amorphous InGaZnO4 quenched at 3 K/ps, Ga atom (bonded to 5 O and 1 H; to 5 O without the defect; 2.03 Å from the defect) at interstitial H (charge -1; as H on metal; nearest metals Zn at 1.8 Å, Zn at 2.0 Å, Ga at 2.0 Å, Ga at 2.8 Å and Zn at 3.1 Å) by HSE06 on r²SCAN geometries (remark: such values missed their lab check; a learned potential made the glass; usually not the lowest form at this charge) -> ⁷¹Ga quadrupole coupling C_Q (eQV_zz/h) 13.5 MHz
amorphous gallium zinc oxide with an atomic Ga:Zn ratio of 2:1, Ga atom (bonded to 5 O; to 4 O without the defect; 2.52 Å from the defect) at interstitial H (charge -1; as a hydroxyl; nearest metals Ga at 2.5 Å, Ga at 2.5 Å, Zn at 2.6 Å, Zn at 2.7 Å and Ga at 3.1 Å) by r2SCAN (remark: such values missed their lab check; a learned potential made the glass; metals trap two of the electrons, and in HSE06 such forms are almost never as stable as charge +1; includes a lasting rearrangement of the glass) -> ⁷¹Ga quadrupole coupling C_Q (eQV_zz/h) 24.0 MHz, quadrupolar asymmetry parameter η_Q 0.44